First-principles data

Compound  Space group  Case  Theory  Remark  Result
amorphous Si2N2O with 1.7 NH2, 3.4 OH and 3.4 NH per nm²  -  etch step (*NH)2(*O)SiF + HF(g) + NH3(g) → (*NH)(*O)SiF2 + *NH2 + NH3(g) (HF breaking the Si-N back bond, with NH3 as the proton's relay), at the Si that starts bonded to F at 1.59, O at 1.64, N at 1.69 and N at 1.71 Å, whose 1.71 Å bond breaks, 1.18 nm² cell  HSE06-D3(BJ)//r2SCAN+rVV10  r2SCAN+rVV10 missed its lab check on barriers; a higher saddle may lie on the way; a proton is already shared or passed in the adsorbed state; its edge-sharing tetrahedra may be unusually reactive; one patch of a glass that a learned potential made; one site of one small amorphous model; the surface is metastable, as it has a lower form  activation energy from the adsorbed state 0.72 eV
wurtzite AlN doped with 33.3% Y on the cation sites  -  (0001)-oriented film at 0% biaxial strain, single Al32Y16N48 special quasirandom structure, lowest unconstrained polarization-switching path found for 48 formula units  DFT-LDA  not checked against measurements  energy barrier for polarization reversal 31.7 meV per formula unit
amorphous HfO2 with 6.7 OH groups/nm²  -  C atom (in a molecule with no bond to the surface; bonded to 3 H and C; one of 2 alike) of intact adsorbed 3-hexyne, surface coverage 0.84 nm⁻²  r2SCAN ΔSCF on r2SCAN+rVV10 geometries  its lab check passed, but had no case like this; one small patch, and a learned potential made the glass  binding energy Eb of the carbon 1s level with respect to the vacuum level of the surface without adsorbates (calibrated to one measured line) 289.47 eV
reaction Al(Me-amd)(CH3)2* → Al(Me-amd)(CH3)* + CH3* on Al-terminated NiAl(100)  -  Me-amd: N,N'-dimethylacetamidinate  rev-vdW-DF2  close to its periodic image, so may depend on the cell's size  d(Al–C) at the transition state for the bond being cleaved 3.57 Å; magnitude of the TS imaginary frequency with the slab atoms held fixed 107 cm⁻¹; ZPE difference between transition state and initial state -0.04 eV
In interstitial near the amorphous HfO2/amorphous In3GaZn2O8 interface  -  1.0 Å into the amorphous HfO2 from interface 1, bonded to 4 O at charge +3, bonded to 1 In + 3 O at charge +1  TASK  one site in one model; a metastable level in HSE06; includes a wider rearrangement of the stack; not converged with the cell's size; the same calculation in HSE06 missed its lab check  +3/+2 CTL referenced to the VBM of amorphous In3GaZn2O8 1.13 eV; +2/+1 CTL referenced to the VBM of amorphous In3GaZn2O8 0.63 eV
antimony at the Σ7 (321)[-111] symmetric tilt grain boundary in body-centered cubic molybdenum  -  on the Mo site under the strongest compression, 1 solute/0.93 nm²  r²SCAN  this method missed its lab check  solute binding energy relative to a substitutional site in bulk Mo, negative if bound -0.63 eV
magnesium oxide MgO  -  pair made of oxygen-site nitrogen and magnesium-site boron (NO–BMg), charge +1, spin 1/2, about Cs symmetry, nucleus: O with 1 B at 1.41 Å and 4 Mg at 2.16 to 2.25 Å, 2.44 Å from the atom with the most spin, mean of 2 alike  HSE  this charge is never the stable one  ¹⁷O principal hyperfine coupling constant (smallest in magnitude) 1.07 MHz; ¹⁷O principal hyperfine coupling constant (middle by magnitude) 1.57 MHz; largest-magnitude principal value of the ¹⁷O hyperfine tensor -18.5 MHz; core-polarization contribution to the ¹⁷O isotropic hyperfine coupling constant 5.10 MHz
bilayer of SnSSe (Se-Sn-S from the bottom) on SnSSe (S-Sn-Se from the bottom) midway between AbC AbC and AbC BcA stacking  -  atomic planes listed from the bottom, A/B/C for anions and a/b/c for cations  r2SCAN+rVV10  not checked against measurements  energy difference ΔE from the AbC AbC configuration 19.98 meV per unit cell; interlayer distance between facing atomic planes 3.330 Å
a-Hf0.5Zr0.5O2 on a-SiO2  -  O atom (bonded to 2 Zr at 2.05 to 2.15 Å and 1 Hf at 2.21 Å; 1.5 Å from the defect's centre; 3.2 Å into the amorphous Hf0.5Zr0.5O2 from the interface) at an O vacancy (charge +2; 2.7 Å into the amorphous Hf0.5Zr0.5O2 from the interface) in a stack  HSE06 ΔSCF  atoms' shifts narrowly missed their lab check; one small model of the interface; includes a wider rearrangement of the stack; atoms move off their sites  O 1s CLS vs. the same atom with the defect absent 0.46 eV
Si-site P complexed with H in the vicinity of the Si(001)–HfO2 interface  -  0.4 Å beneath the top (001) surface of Si in contact with HfO2, interface 1  HISS  one site in one model; shallow levels aren't counted; the passivant doesn't stay bonded at the defect; includes a wider rearrangement of the stack  stable charge state at the Si VBM 2 e; equilibrium charge state at EF = EC in Si -2 e
aqueous cleavage of the Ge-O bond in Ge(GeH3)3-OGeH3 (cluster model of germanium's native oxide) by HF2⁻  -  associative pathway, 3 additional explicit waters, etchant concentration 1 mol/L  LC-ωPBE-D3(BJ)/SMD//B3LYP-D4  this method missed its lab check; no saddle was found, so a constrained structure stands in for it  first transition-state free energy referenced to the reactants at infinite separation (germanium–fluorine bond formation, 25 °C) 54.0 kJ/mol
IrSi  Pnma  V on Ir's site, rich limits set by the pure elements or spontaneous vacancies, ignoring other compounds  optB86b-vdW on r2SCAN geometries  not checked against measurements  V impurity formation energy in the Ir-rich limit, referenced to bulk V 0.67 eV; V impurity formation energy in the Si-rich limit, referenced to bulk V -0.62 eV
the aqueous cleavage of the Si-O bond of Si(OH)3-OB(OH)2 (a cluster model of borosilicate glass) by F⁻ with NH4⁺  -  3 further explicit waters, etchant at 1 mol/L, its parts already together, associative path  PBE0-D3(BJ)/SMD//B3LYP-D4  this method missed its lab check  free energy of activation ΔG_act (25 °C, max. rise from reactants or any prior minimum) 50.7 kJ/mol; log10(k_Eyring/s⁻¹) per bond at 25 °C with 1 mol/L pre-associated etchant 3.9
amorphous In-Ga-Zn oxide (In:Ga:Zn = 5:1:3)  -  O atom (neighbours Zn at 2.02 Å (which has 4 O), In at 2.04 Å (4 O), Zn at 2.13 Å (4 O), In at 2.23 Å (6 O); 2.51 Å from the defect) at an O vacancy (charge +2; the missing O was bonded to 2 In and 2 Zn; nearest metals In at 2.1 Å, Zn at 2.2 Å, In at 2.6 Å, Zn at 2.8 Å and In at 3.4 Å)  HSE06 on r2SCAN geometries  such values missed their lab check; a learned potential made the glass  ¹⁷O QCC (C_Q) 3.85 MHz; quadrupolar asymmetry parameter ηQ 0.34
As vacancy in the interfacial region of pseudomorphic In0.5Ga0.5P on GaAs(001)  -  depth 4.9 Å in GaAs from interface 1, 4 Ga nearest neighbours  HSE  one site in one model  total spin moment in charge state 0 1 μ_B; shortest distance between Ga atoms on opposite sides of the vacancy, charge state 0 2.88 Å; largest Hirshfeld-projected spin on any one atom, an Ga atom, charge state 0 0.31 μ_B
amorphous In-Ga-O with In:Ga = 1:1  -  Ga atom (neighbours O at 1.84, 1.88 and 1.92 Å; H at 1.55 Å; nearest metal In at 3.02 Å; 1.55 Å from the defect) at interstitial H (charge -1; as H on metal; nearest metals Ga at 1.5 Å, In at 2.3 Å, Ga at 3.2 Å, In at 3.3 Å and Ga at 3.3 Å)  LAK on r2SCAN geometries  such values missed their lab check; a learned potential made the glass; usually not the lowest form at this charge  ⁷¹Ga C_Q -29.5 MHz; quadrupolar asymmetry parameter ηQ 0.59
a-In–Ga–Zn–O with cation ratio In:Ga:Zn = 3:2:1  -  O atom (bonded to 2 In and 2 Ga; 3.00 Å from the defect) at an O vacancy (charge +2; the missing O was bonded to 1 In and 2 Ga; nearest metals In at 2.2 Å, Ga at 2.4 Å, Ga at 3.2 Å, In at 3.7 Å and Ga at 3.8 Å)  HSE06 on r2SCAN geometries  such values missed their lab check; a learned potential made the glass  ¹⁷O QCC (C_Q) -3.86 MHz
amorphous SiO2 with 4.1 OH/nm²  -  band of the O-C stretch of CH2 bonded to C and O (mixed with the C-C stretch of CH3 bonded to C; one mode per cell) at the reacting site after the step O-H* + SiMe3(OEt) → O-SiMe2(OEt)* + CH4, cell area 1.5 nm²  GGA-PBEsol  such values missed their lab check in r2SCAN+rVV10; one small patch, and a learned potential made the glass; the product may have lower forms  harm. freq. 1040 cm⁻¹
gallium phosphide GaP  -  pair made of phosphorus-site oxygen and gallium-site magnesium (OP–MgGa), defect charge 0, point group C3v  RPBE at r2SCAN's lattice  the cell may be too small  d(Mg–O) at the defect (64-atom host supercell, 1 k-point) 2.080 Å
amorphous In-Ga-O with In:Ga = 1:5  -  In atom (bonded to 6 O at 2.08 to 2.65 Å), non-defective cell, melt-quench realization 3  LAK on r2SCAN geometries  such values missed their lab check, which had only other elements; a learned potential made the glass  C_Q (e²qQ/h) of ¹¹⁵In -244 MHz
La/Cl co-substituted polar orthorhombic ZrO2, La at 6.25% of the cation sublattice and Cl at 3.12% of the anion sublattice  -  no applied stress, one SQS realization with cell contents Zr30La2O62Cl2  r2SCAN+rVV10  -  effective coordination number around La 6.9; mean bond distance of La to its bonded neighbours 2.416 Å; effective coordination number around Zr 6.6; mean bond distance of Zr to its bonded neighbours 2.151 Å; effective coordination number around O 3.3; mean bond distance of O to its bonded neighbours 2.155 Å
metal-ferroelectric-metal stack of (111)-oriented Pca2_1 Hf0.5Zr0.5O2 and Ir(111) electrodes at zero bias  -  6 cation planes thick, ordered alloy, fcc Ir strained to fit the film, abrupt single-domain model, polarization counted from cubic fluorite, with 1 O added for each outermost cation at its top interface, polarized away from the top interface  PBEsol on r2SCAN+rVV10 geometries  not checked against measurements  internal electric field along the film normal (positive along the polarization) -5.4 MV/cm
hafnium zirconium oxide HfZrO4  Pc, #7  pair made of a missing oxygen atom and hafnium-site gallium (VO–GaHf), polar orthorhombic phase, Hf and Zr in alternate (001) planes, charge -2, spin 1/2, on the O site with 2 Hf and 1 Zr at a mean 2.11 Å, about C1 symmetry, nucleus: Ga with 2 O at 1.97 to 2.04 Å, part of the defect, 3.05 Å from the atom with the most spin  HSE  -  ⁶⁹Ga quadrupole coupling constant -39.9 MHz; electric field gradient asymmetry parameter 0.84; integrated spin magnetization in the atom's Voronoi volume 0.233 electrons; atomic s spin population ρs (PAW sphere) 0.035 electrons; p-projected spin magnetization within the atom's PAW sphere 0.085 electrons; integrated d spin density inside the atomic PAW sphere 0.005 electrons
niobium nitride NbN  P-6m2, #187  niobium-site beryllium (BeNb)  optB86b-vdW on r2SCAN geometries  not checked against measurements  Be impurity formation energy, referenced to bulk Be and bulk Nb 3.41 eV
IrO2  P42/mnm  Sb migration by the vacancy mechanism, on Ir's site, paired with a vacancy of Ir, rich limits set by the pure elements or spontaneous vacancies, ignoring other compounds  RPBE on r2SCAN geometries  the same calculation in r2SCAN missed its lab check; a structure wasn't relaxed in its final electronic state; diffusion in real samples may be far faster  Q with thermal equilibrium vacancies (Ir-rich limit) 6.17 eV; Q with thermal equilibrium vacancies (O-rich limit) 4.34 eV
short-circuited metal-insulator-metal stack (metal: Mo(110), insulator: wurtzite Al0.67Sc0.33N(0001))  -  8 cation planes thick, ordered alloy with zigzag chains of the rarer cation, bcc Mo strained to fit the film, abrupt single-domain model, with 1/3 N removed and 1/3 O added for each outermost cation at its top interface, polarized away from the top interface  TASK on r2SCAN+rVV10 geometries  not checked against measurements  internal electric field along the film normal (positive along the polarization) 2.3 MV/cm
amorphous InGaZnO4 (cooled at 3 K/ps)  -  Ga atom (neighbours O at 1.82, 1.84, 1.88 and 1.89 Å; nearest metal Zn at 3.11 Å; 2.24 Å from the defect) at interstitial H (charge +1; as a hydroxyl; nearest metals Ga at 2.2 Å, Zn at 2.4 Å, Zn at 2.4 Å, Zn at 2.5 Å and In at 2.7 Å)  r²SCAN  such values missed their lab check; a learned potential made the glass  ⁷¹Ga C_Q 16.2 MHz; quadrupolar asymmetry parameter ηQ 0.40
the gas-phase dissociation RhCp(CO)(NCMe) → RhCp(NCMe) + CO  -  NCMe: acetonitrile  r2SCAN-D4//ωB97X-D3(BJ)  not checked against measurements  dissociation energy at 0 K 1.93 eV
β-Si3N4(0001) slab with 6.0 NH2 and 6.0 NH surface sites per nm²  -  reaction Si-N-H* + BCl3 → Si-N-BCl2* + HCl (next cycle's ligand exchange; following N-H* + SiCl4 → N-SiCl3* + HCl and then N-SiCl3* + NH3 → N-SiCl2(NH2)* + HCl and then N-SiCl2(NH2)* + NH3 → N-SiCl(NH2)2* + HCl and then N-SiCl(NH2)2* + NH3 → N-Si(NH2)3* + HCl; the grafted Si is bonded to one NH of the surface), 1.50 nm² supercell  RPBE//r2SCAN+rVV10  not checked against measurements  E_ads before reaction (negative = bound) -0.71 eV; reaction energy from separated reactants to separated products -0.26 eV; E(separated products) − E(separated reactants) at the best site found -0.38 eV; reaction energy from isolated reactants to adsorbed products (before desorption) -0.20 eV; energy cost of releasing the product molecule from the surface into the gas phase -0.05 eV
antipolar Pbca-ZrO2 with 6.25% of the host cations replaced by indium and 1.56% of the oxygen sites left vacant to compensate  -  epitaxial constraint: polar phase (111), biaxial strain 0%, orientation of lowest energy for this phase, 1 SQS, Zr30In2O63  DFT-LDA  not checked against measurements  energy difference from the polar Pca2_1 film, E − E_film(Pca2_1) -10.4 meV per formula unit
adsorbate-free Cu (100) facet  -  surface Cu atom (bonded to 8 Cu, and to 2 C and Co of the adsorbate; 0.1 Å above the adsorbate-free surface's top heavy atom) beside the adsorbed product of the step CoCp(CO)2 → Co(C5H5)(CO)* + CO*, surface coverage 0.99 nm⁻²  r2SCAN ΔSCF on r2SCAN+rVV10 geometries  its lab check passed, but had no case like this; the product may have lower forms  Cu 2p3/2 core-level binding energy (CLBE, Fermi-level reference, aligned to one measured peak) 932.74 eV; Cu 2p3/2 core-level shift with respect to the substrate line -0.07 eV; initial-state contribution to the Cu 2p3/2 core-level shift relative to the substrate peak -0.11 eV; screening component of the substrate-referenced copper 2p3/2 binding-energy shift 0.04 eV
layered hexagonal (held flat) Al0.75Sc0.25N with Ca on 4.17% of the cation sites and Si on 4.17% of the cation sites  -  stress-free, one quasi-random Al32Sc12Si2Ca2N48 cell  HSE06 on r2SCAN+rVV10 geometries  this method missed its lab check  theoretical bandgap (counting any defect levels) 3.1 eV